Simulation summary

Task: estimate the HSE06 result for a Si vacancy near the heterointerface of Si0.5Ge0.5 coherently grown on Si(001) (site with 4 bonded Si neighbours, 2.0 Å into Si from interface 1) (remark: one site in one model).
Answer: shortest distance between Si atoms on opposite sides of the vacancy, charge state +2 3.76 Å